DFT results

The nitrogen-strontium pair (NO–SrZr) in monoclinic ZrO₂ (charge +2, spin 1/2, on the O site with 3 Zr at a mean 2.09 Å, about C1 symmetry, nucleus: O with 1 N at 1.36 Å and 3 Zr at 2.26 to 2.42 Å, 1.36 Å from the atom with the most spin) was studied in r2SCAN on HSE06 geometries, where its electric quadrupole interaction constant eQV_zz/h of O-17 equals -12.2 MHz and its ∫(ρ↑ − ρ↓) dV over the atom's Voronoi cell equals 0.117 electrons.
Within r2SCAN on HSE06 geometries, Ti on Hf's site next to a vacancy of Hf in HfSiO4 (I41/amd) (charge -1, spin 1/2, about C1 symmetry, nucleus: O with 1 Si at 1.69 Å and 1 Hf at 2.36 Å, with the most spin) (remark: this charge is never the stable one) is found to have an electric quadrupole interaction constant eQV_zz/h of O-17 of -12.9 MHz and a ∫(ρ↑ − ρ↓) dV over the atom's Voronoi cell of 0.784 electrons.
Within r2SCAN on HSE06 geometries, the silver-lithium pair (AgZn–LiZn) in zincite (ZnO) (charge -1, spin 1/2, about Cs symmetry, nucleus: O with 2 Zn at 1.92 Å, 1 Ag at 2.02 Å and 1 Li at 2.09 Å, 2.02 Å from the atom with the most spin) is found to have an electric quadrupole interaction constant eQV_zz/h of O-17 of -3.91 MHz and a ∫(ρ↑ − ρ↓) dV over the atom's Voronoi cell of 0.226 electrons.
Within r2SCAN on HSE06 geometries, tellurium at the oxygen position (TeO) in m-HfO₂ (charge -1, spin 1/2, on the O site with 3 Hf at a mean 2.08 Å, about C1 symmetry, nucleus: O with 4 Hf at 2.10 to 2.27 Å, 2.1 Å from the atom with the most spin) is found to have an electric quadrupole interaction constant eQV_zz/h of O-17 of -0.47 MHz and a ∫(ρ↑ − ρ↓) dV over the atom's Voronoi cell of 0.074 electrons.
The chlorine-gallium pair (ClO–GaAl) in α-Al₂O₃ (R-3c, No. 167) (charge 0, spin 1/2, about C1 symmetry, nucleus: O with 3 Al at 1.83 to 1.93 Å and 1 Ga at 1.98 Å, 1.98 Å from the atom with the most spin) was studied in DD-PBE0 on HSE06 geometries (remark: this charge is never the stable one; the sign means little, as η is near 1), where its electric quadrupole interaction constant eQV_zz/h of O-17 equals 1.62 MHz.
Calcium at the tin position (CaSn) in rutile SnO₂ (P4₂/mnm, No. 136) (charge 0, spin 1, about C2v symmetry, nucleus: O with 2 Sn at 2.13 to 2.14 Å and 1 Ca at 2.38 Å, with the most spin, mean of 2 alike) was studied in r2SCAN on HSE06 geometries, where its electric quadrupole interaction constant eQV_zz/h of O-17 equals -11.8 MHz and its ∫(ρ↑ − ρ↓) dV over the atom's Voronoi cell equals 0.783 electrons.
Within r2SCAN on HSE06 geometries, technetium at the indium position (TcIn) in bixbyite In₂O₃ (charge +1, spin 3/2, on the In site with 6 O at a mean 2.18 Å, about S6 symmetry, nucleus: O with 4 In at 2.12 to 2.24 Å, 4.01 Å from the atom with the most spin, mean of 6 alike) is found to have an electric quadrupole interaction constant eQV_zz/h of O-17 of 1.58 MHz and a ∫(ρ↑ − ρ↓) dV over the atom's Voronoi cell of 0.001 electrons.
The aluminum-vacancy pair (AlGe–VO) in rutile GeO₂ (P4₂/mnm, No. 136) (charge 0, spin 1/2, about C2v symmetry, nucleus: O with 3 Ge at 1.88 to 1.91 Å, 3.28 Å from the atom with the most spin, mean of 4 alike) was studied in r2SCAN on HSE06 geometries (remark: this charge is never the stable one), where its electric quadrupole interaction constant eQV_zz/h of O-17 equals 7.74 MHz and its ∫(ρ↑ − ρ↓) dV over the atom's Voronoi cell equals 0.007 electrons.
Within r2SCAN on HSE06 geometries, osmium at the titanium position (OsTi) in tetragonal TiSrO₃ (I4/mcm, No. 140) (charge -1, spin 1/2, about C4h symmetry, nucleus: O with 2 Ti at 1.92 to 1.99 Å and 2 Sr at 2.66 to 2.71 Å, 4.4 Å from the atom with the most spin, mean of 8 alike) (remark: some of the distortion may be the host's own) is found to have an electric quadrupole interaction constant eQV_zz/h of O-17 of -0.88 MHz and a ∫(ρ↑ − ρ↓) dV over the atom's Voronoi cell of 0.000 electrons.
Iridium at the silicon position (IrSi) in alpha-quartz SiO₂ (charge -1, spin 1, about C2 symmetry, nucleus: O with 1 Si at 1.60 Å and 1 Ir at 1.94 Å, 1.94 Å from the atom with the most spin, mean of 2 alike) was studied in PBEsol on HSE06 geometries (remark: the sign means little, as η is near 1), where its electric quadrupole interaction constant eQV_zz/h of O-17 equals 4.32 MHz.
The fluorine-hydrogen pair (F_O–Hᵢ) in cubic Y₂O₃ (Ia-3, No. 206) (charge -1, spin 1/2, about C1 symmetry, nucleus: O with 4 Y at 2.22 to 2.30 Å, 4.05 Å from the atom with the most spin) was studied in HSE06 (remark: the sign means little, as η is near 1), where its electric quadrupole interaction constant eQV_zz/h of O-17 equals 0.85 MHz and its quadrupolar asymmetry parameter ηQ equals 0.95.
The aluminum-gallium pair (AlZr–GaHf) in ZrHfO₄ (Pc, No. 7) (polar orthorhombic phase, Hf and Zr in alternate (001) planes, charge -1, spin 1/2, about C1 symmetry, nucleus: O with 1 Zr at 2.02 Å and 2 Hf at 2.02 to 2.11 Å, 2.82 Å from the atom with the most spin) was studied in r2SCAN on HSE06 geometries (remark: this charge is never the stable one), where its electric quadrupole interaction constant eQV_zz/h of O-17 equals -1.07 MHz and its ∫(ρ↑ − ρ↓) dV over the atom's Voronoi cell equals 0.018 electrons.
Within r2SCAN on HSE06 geometries, the oxygen-zirconium pair (ON–ZrAl) in wurtzite AlN (P6₃mc, No. 186) (charge 0, spin 1, about Cs symmetry, nucleus: O with 3 Al at 1.82 to 1.97 Å and 1 Zr at 2.21 Å, part of the defect, 2.21 Å from the atom with the most spin) (remark: the ground state is unsure) is found to have an electric quadrupole interaction constant eQV_zz/h of O-17 of 1.66 MHz and a ∫(ρ↑ − ρ↓) dV over the atom's Voronoi cell of 0.125 electrons.
Within r2SCAN on HSE06 geometries, Ti on Mg's site next to a vacancy of O in MgO (Fm-3m) (charge +1, spin 1/2, about C2v symmetry, nucleus: O with 6 Mg at 2.07 to 2.11 Å, 4.67 Å from the atom with the most spin, mean of 2 alike) is found to have an electric quadrupole interaction constant eQV_zz/h of O-17 of -0.30 MHz and a ∫(ρ↑ − ρ↓) dV over the atom's Voronoi cell of -0.003 electrons.
Bi on Ga's site in beta-Ga2O3 (C2/m) (charge +1, spin 1/2, on the Ga site with 6 O at a mean 2.00 Å, about Cs symmetry, nucleus: O with 3 Ga at 1.89 to 2.13 Å and 1 Bi at 2.20 Å, 2.2 Å from the atom with the most spin) was studied in r2SCAN on HSE06 geometries (remark: the sign means little, as η is near 1), where its electric quadrupole interaction constant eQV_zz/h of O-17 equals -1.75 MHz.
Within r2SCAN on HSE06 geometries, Cr on Ti's site in anatase TiO2 (I41/amd) (charge 0, spin 1, about C2v symmetry, nucleus: O with 3 Ti at 1.93 to 1.98 Å, 3.8 Å from the atom with the most spin, mean of 4 alike) is found to have an electric quadrupole interaction constant eQV_zz/h of O-17 of -1.01 MHz and a ∫(ρ↑ − ρ↓) dV over the atom's Voronoi cell of -0.004 electrons.